Simulation summary

With r2SCAN meta-GGA, we obtain for CdIn₂GeSbAs₃ (Cm) (ε_[010] = -0.75%, uniaxial) a maximum distance from Sb to its first-shell neighbors of 2.805 angstrom and an average Poisson strain of 0.211 %.
Calculations on CaInAlCl6 (P312) with HISS (remark: doubtful) yield a reciprocal of the direction-averaged inverse hole effective mass of 0.767 mₑ.
With WC, we obtain for LiCa2NSe (P4/mmm) (on the lattice of LiCa2NTe) a theoretical energy gap of 0.9 eV.
With PET-OMat-S (machine-learned potential), we obtain for ordered Cd₀.₆Hg₀.₄Se (R3m) ((101̄0) biaxial strain, ε = -0.5%) an E(ε) − E(0) of 0.282 meV per atom and a direction-averaged in-plane stress σ_ip (positive for tension) of -0.309 GPa.